Simulation summary

Calculations on a surface Pt atom (bonded to H and 9 Pt, and to Si of the adsorbate; 0.2 Å above the adsorbate-free surface's top heavy atom; one of 2 alike) beside reacted SiH2Cl2 (split into Cl2Si (on Pt) and 2 × H (on Pt)) on clean Pt(111) (areal coverage of 0.94 per square nanometer) with RPBE ΔSCF on r2SCAN+rVV10 geometries (remark: its lab check passed, but had no case like this; other products may be lower) yield a binding energy of the Pt 4f7/2 photoemission line (zero at the Fermi level, calibrated using one measured line) of 71.63 eV and a ΔBE(Pt 4f7/2) vs. the substrate peak of 0.57 eV.